Computed values

TlRh2Ce2 (P4/mbm) | r2SCAN | 5d-projected electron count per Ce site in the occupied bands: 2.3 | centre of gravity of the occupied Ce 5d states with respect to the Fermi energy: -2.45 eV | 4f-projected electron count per Ce site in the occupied bands: 1.1 | centre of gravity of the occupied Ce 4f states with respect to the Fermi energy: -0.97 eV | 4d-projected electron count per Rh site in the occupied bands: 8.3 | centre of gravity of the occupied Rh 4d states with respect to the Fermi energy: -2.57 eV
C2H6ClNO4S2 (P2_1/c) | r2SCAN+rVV10 | 2p-projected electron count per N site in the occupied bands: 3.6 | barycentre of the filled part of the N 2p band referenced to the valence band edge Ev: -4.18 eV | 3p-projected electron count per S site in the occupied bands: 1.5 | barycentre of the filled part of the S 3p band referenced to the valence band edge Ev: -6.38 eV | 3p-projected electron count per Cl site in the occupied bands: 4.8 | barycentre of the filled part of the Cl 3p band referenced to the valence band edge Ev: -2.44 eV
Y2NiAl3 (P63/mmc) | r2SCAN | 4d-projected electron count per Y site in the occupied bands: 2.2 | centre of gravity of the occupied Y 4d states with respect to the Fermi energy: -2.08 eV | 3d-projected electron count per Ni site in the occupied bands: 8.9 | centre of gravity of the occupied Ni 3d states with respect to the Fermi energy: -1.89 eV | 3p-projected electron count per Al site in the occupied bands: 2.4 | centre of gravity of the occupied Al 3p states with respect to the Fermi energy: -2.94 eV
Ta6Cr5Mn (Immm) | r2SCAN | 5d-projected electron count per Ta site in the occupied bands: 4.0 | centre of gravity of the occupied Ta 5d states with respect to the Fermi energy: -2.26 eV | 3d-projected electron count per Cr site in the occupied bands: 5.2 | centre of gravity of the occupied Cr 3d states with respect to the Fermi energy: -1.59 eV | 3d-projected electron count per Mn site in the occupied bands: 5.9 | centre of gravity of the occupied Mn 3d states with respect to the Fermi energy: -1.67 eV
Zr2(PO4)3 (Pbcn) | r2SCAN | 4d-projected electron count per Zr site in the occupied bands: 1.7 | centre of gravity of the occupied Zr 4d states with respect to the Fermi energy: -3.90 eV | 3p-projected electron count per P site in the occupied bands: 1.0 | centre of gravity of the occupied P 3p states with respect to the Fermi energy: -4.96 eV | 2p-projected electron count per O site in the occupied bands: 4.9 | centre of gravity of the occupied O 2p states with respect to the Fermi energy: -2.68 eV
AuBaF6 (P-1) | r2SCAN | 5p-projected electron count per Ba site in the occupied bands: 6.0 | barycentre of the filled part of the Ba 5p band referenced to the valence band edge Ev: -10.05 eV | 5d-projected electron count per Au site in the occupied bands: 8.3 | barycentre of the filled part of the Au 5d band referenced to the valence band edge Ev: -4.79 eV | 2p-projected electron count per F site in the occupied bands: 5.6 | barycentre of the filled part of the F 2p band referenced to the valence band edge Ev: -3.24 eV
C20H14CdN16S2 (P-1) | r2SCAN+rVV10 | 4d-projected electron count per Cd site in the occupied bands: 10 | barycentre of the filled part of the Cd 4d band referenced to the valence band edge Ev: -6.51 eV | 2p-projected electron count per C site in the occupied bands: 2.5 | barycentre of the filled part of the C 2p band referenced to the valence band edge Ev: -5.42 eV | 2p-projected electron count per N site in the occupied bands: 3.4 | barycentre of the filled part of the N 2p band referenced to the valence band edge Ev: -4.41 eV
Bi4ZrSc3 (Cmmm) | r2SCAN+rVV10 | 3d-projected electron count per Sc site in the occupied bands: 1.8 | centre of gravity of the occupied Sc 3d states with respect to the Fermi energy: -2.42 eV | 4d-projected electron count per Zr site in the occupied bands: 3.0 | centre of gravity of the occupied Zr 4d states with respect to the Fermi energy: -2.64 eV | 6s-projected electron count per Bi site in the occupied bands: 1.7 | centre of gravity of the occupied Bi 6s states with respect to the Fermi energy: -11.47 eV